DFT results

gas-phase reaction InH2Cl → InHCl + H by PBE0-D3(BJ) (remark: not checked against measurements) => bond dissociation enthalpy (BDE) at 298 K 276.7 kJ mol⁻¹, entropy change of the reaction at 298 K and 1 bar 119 J/(mol K)